We ran r²SCAN+rVV10 on the etch step *AuF2 + *F → AuF3(g) (the Au is an adatom, and takes F from the terrace) on Au(111) with a terrace F coverage of 0.9 nm⁻² (surface unit cell of 1.16 nm²) and found that its qTS(F) of the reacting atom (Bader) is -0.62 e.
We ran r²SCAN+rVV10 on the etch step *WF2 + *F → WF3(g) (the W is an adatom, and takes F from the terrace) on W(110) with 3.5 F per nm² on its terrace (1.13 nm² cell) and found that its qTS(F) of the reacting atom (Bader) is -0.73 e.
We ran r²SCAN+rVV10 on the etch step *RuF4 + *F → RuF5(g) (the Ru is an adatom, and takes F from the terrace) on Ru(0001) with a terrace F coverage of 8.9 nm⁻² (surface unit cell of 1.01 nm²) and found that its qTS(F) of the reacting atom (Bader) is -0.64 e.
When the etch step *Hf + *OH + HF(g) + H2O(g) → *Hf-F + H2O(g) + H2O(g) (HF turning OH into H2O, with H2O as the proton's relay) on hydroxylated monoclinic HfO2(001), with 7.6 bridging OH per nm² (1.06 nm² cell) is calculated with r²SCAN+rVV10, the qTS(F) of the reacting atom (Bader) is -0.78 e.